Computed values

r²SCAN gives the (0001) face of Al1 Si1 Sr1 (P-6m2, #187) (a half layer of Sr termination above AlSi) a work function of 2.5 eV.